First-principles data

A B-for-Si substitution (B_Si) in RaGeSi5N8 (space group Pmn2_1) was studied in r2SCAN, against HSE06's band edges, where its energy separation between the deepest defect level and the nearest band edge equals 1.76 eV and its acceptor level above the VBM equals 2.03 eV.